DFT results

UCoGa5 (P4/mmm, tetragonal) by DFT-r2SCAN -> rms atomic displacement of uranium per Cartesian direction at 0 K 0.026 Å, rms atomic displacement of cobalt per Cartesian direction at 0 K 0.040 Å, rms atomic displacement of gallium per Cartesian direction at 0 K 0.043 Å
orthorhombic MnFeP (Pnma) by DFT-r2SCAN -> rms atomic displacement of manganese per Cartesian direction at 0 K 0.042 Å, rms atomic displacement of iron per Cartesian direction at 0 K 0.036 Å, rms atomic displacement of phosphorus per Cartesian direction at 0 K 0.042 Å
MoTeS (R3m, rhombohedral) by r2SCAN+rVV10 -> rms atomic displacement of molybdenum per Cartesian direction at 0 K 0.033 Å, rms atomic displacement of tellurium per Cartesian direction at 0 K 0.034 Å, rms atomic displacement of sulfur per Cartesian direction at 0 K 0.046 Å
LaGa2 (P6/mmm) by DFT-r2SCAN -> rms atomic displacement of lanthanum per Cartesian direction at 0 K 0.036 Å, rms atomic displacement of gallium per Cartesian direction at 0 K 0.047 Å
TaMnFeSn (F-43m, cubic) by DFT-r2SCAN -> rms atomic displacement of tantalum per Cartesian direction at 0 K 0.029 Å, rms atomic displacement of manganese per Cartesian direction at 0 K 0.040 Å, rms atomic displacement of iron per Cartesian direction at 0 K 0.041 Å, rms atomic displacement of tin per Cartesian direction at 0 K 0.033 Å
LiGaBr3 (P21/m, monoclinic) by r2SCAN+rVV10 -> rms atomic displacement of lithium per Cartesian direction at 0 K 0.119 Å, rms atomic displacement of gallium per Cartesian direction at 0 K 0.048 Å, rms atomic displacement of bromine per Cartesian direction at 0 K 0.054 Å
K4CdBr6 (R-3c, rhombohedral) by r2SCAN+rVV10 -> rms atomic displacement of potassium per Cartesian direction at 0 K 0.069 Å, rms atomic displacement of cadmium per Cartesian direction at 0 K 0.045 Å, rms atomic displacement of bromine per Cartesian direction at 0 K 0.054 Å
CsPaF6 (R-3, rhombohedral) by DFT-r2SCAN -> rms atomic displacement of cesium per Cartesian direction at 0 K 0.051 Å, rms atomic displacement of protactinium per Cartesian direction at 0 K 0.041 Å, rms atomic displacement of fluorine per Cartesian direction at 0 K 0.082 Å
Ge2SbSe3 (P21/m, monoclinic) by r2SCAN+rVV10 -> rms atomic displacement of germanium per Cartesian direction at 0 K 0.050 Å, rms atomic displacement of antimony per Cartesian direction at 0 K 0.044 Å, rms atomic displacement of selenium per Cartesian direction at 0 K 0.049 Å
ScGeMoO6 (P42nm, tetragonal) by r2SCAN+U -> rms atomic displacement of scandium per Cartesian direction at 0 K 0.041 Å, rms atomic displacement of germanium per Cartesian direction at 0 K 0.034 Å, rms atomic displacement of molybdenum per Cartesian direction at 0 K 0.030 Å, rms atomic displacement of oxygen per Cartesian direction at 0 K 0.053 Å
Ni2HfSnO6 (R3, rhombohedral) by r2SCAN+U -> rms atomic displacement of nickel per Cartesian direction at 0 K 0.038 Å, rms atomic displacement of hafnium per Cartesian direction at 0 K 0.028 Å, rms atomic displacement of tin per Cartesian direction at 0 K 0.029 Å, rms atomic displacement of oxygen per Cartesian direction at 0 K 0.052 Å
YInSeS (P-6m2) by r2SCAN+rVV10 -> rms atomic displacement of yttrium per Cartesian direction at 0 K 0.040 Å, rms atomic displacement of indium per Cartesian direction at 0 K 0.062 Å, rms atomic displacement of selenium per Cartesian direction at 0 K 0.044 Å, rms atomic displacement of sulfur per Cartesian direction at 0 K 0.054 Å